DFT results

Crystal  Method  Density of electronic states g(E) within roughly 0.2 eV on either side of the Fermi level [states/eV per atom]  Intraband plasma frequency ωp (isotropic average) [eV]  Mean ρ0 × λ over crystal directions [10⁻¹⁶ Ω m²]
B1 scandium antimonide  DFT (r2SCAN)  0.145  2.629  49.88